Computed values

r²SCAN + SOC run on CsSr2AtO6 in R3 finished: spin-splitting energy ΔE (VB) = 0.00 meV, energy separation of the spin-split conduction bands = 0.00 meV
r²SCAN + SOC run on Tl4Ce3S8 in R-3m finished: spin-splitting energy ΔE (VB) = 0.00 meV, valence-band spin-splitting strength αv = 0.00 eV Å, energy separation of the spin-split conduction bands = 0.00 meV, conduction band spin splitting parameter αc = 0.00 eV Å
r²SCAN + SOC run on ZnGeTeO6 in P312, trigonal finished: spin-splitting energy ΔE (VB) = 0.00 meV, energy separation of the spin-split conduction bands = 0.00 meV
r²SCAN + SOC run on Ba3ZrF10 in Cmcm finished: spin-splitting energy ΔE (VB) = 0.00 meV, valence-band spin-splitting strength αv = 0.00 eV Å, energy separation of the spin-split conduction bands = 0.00 meV, conduction band spin splitting parameter αc = 0.00 eV Å